Computed values

[HSE06] monoclinic In2ScAlO6 in C2/m: average nearest-neighbor distance at the 5-coordinate In site = 2.173 Å